isolated Bi atom on suspended pristine graphene (adatom at its binding site) was studied in r²SCAN+rVV10, where its q_Bader(Bi) equals 0.03 e, its Hirshfeld magnetic moment of Bi equals 2.84 Bohr magnetons, its spin moment of the whole cell (N↑ − N↓) equals 3 Bohr magnetons and its shortest Bi-C distance equals 3.63 Å. polar orthorhombic (Pca21) ZrO2 with Sn on 25% of the cation sites (stress-free, one quasi-random Zr24Sn8O64 cell) was studied in r²SCAN+rVV10 (remark: not checked against measurements), where its ε_∞ (mean) equals 4.88. Within LAK + Landauer transport, Cl at the Σ5 (310)[001] symmetric tilt grain boundary in bcc Mo (substituting for Mo, 3.19 solute atoms per nm²) (remark: the same calculation in r2SCAN missed its lab check on pure metals' clean boundaries; may not be converged) is found to have an increase in resistance-area product over the clean boundary of 0.242 fΩ m², an area-normalized resistance of 0.945 fΩ m², a mean electron reflectance of 52.8 % and a ballistic Landauer conductance per unit area of 0.5588 ×10¹⁵ S/m². Within ωB97M-V without VV10//ωB97X-D3(BJ), gaseous HfO(OH) (name: hydroxooxohafnium) (remark: not checked against measurements) is found to have an isotropic static electronic polarizability of 11.5 Å^3. zinc blende GaN with Ge on 18.8% of the cation sites and compensating vacancies on 6.25% of the cation sites (stress-free, one quasi-random Ga36Ge9N48 cell) was studied in r²SCAN+rVV10, where its effective coordination number of Ga equals 3.9, its mean bond length around Ga equals 1.938 Å, its effective coordination number of Ge equals 3.8, its mean bond length around Ge equals 1.862 Å, its effective coordination number of N equals 3.7 and its mean bond length around N equals 1.921 Å. Within scalar-relativistic LDA, an isolated pair of neutral Kr and Ag atoms (lowest electronic state found, spin-unrestricted) (remark: unlike r2SCAN's) is found to have a net number of unpaired electrons at 0.4 Å of 3 and a net number of unpaired electrons at 0.5 Å of 1. Within ωB97M-V//ωB97X-D3(BJ), the gas-phase ion-pair formation e⁻ + AlCl(NHtBu) → Al(NHtBu)⁺ + Cl⁻ + e⁻ (remark: not checked against measurements) is found to have a thermodynamic threshold (T = 0 K) of 7.48 eV. Within LC-ωPBE-D3(BJ)/SMD//B3LYP-D4, aqueous-phase scission by OH⁻ of the Si–O linkage in the SiF₃–OB(OH)₃⁻ cluster representing borosilicate glass (3 extra explicit H2O, [etchant] = 1 M, associative alternative to the lowest pathway found) (remark: this method missed its lab check; continuum solvation is poor at so high a charge) is found to have a ΔG‡ at 25 °C (maximum rise in G from the reactants or any prior minimum) of 63.4 kJ/mol.